First-principles data

Within GGA-PBE, HFeS2 [Cmcm] (at a pressure of 9 GPa) (remark: doubtful) is found to have a volume of 12.9 Å³/atom.

Within GGA-PBEsol, Ni6GaAl [P4/mmm] (+2% biaxial strain in the (001) plane) is found to have a strain normal to the (001) plane of -2.659 %.